We ran LDA on K<sub>2</sub>Ni<sub>4</sub>TeSe<sub>3</sub> (space group Amm2) (remark: doubtful: it includes the strain energy of another functional's geometry) and found that its E<sub>mix</sub> (ref. KNi<sub>2</sub>Te<sub>2</sub> and KNi<sub>2</sub>Se<sub>2</sub>, both I4/mmm) is 6.021 meV atom⁻¹.
We ran HSE06 on K<sub>2</sub>Ni<sub>4</sub>Te<sub>3</sub>Se (space group Amm2) (remark: doubtful: the cell and its end members may not have kept one structure) and found that its E<sub>mix</sub> (ref. KNi<sub>2</sub>Te<sub>2</sub> and KNi<sub>2</sub>Se<sub>2</sub>, both I4/mmm) is -32.00 meV atom⁻¹.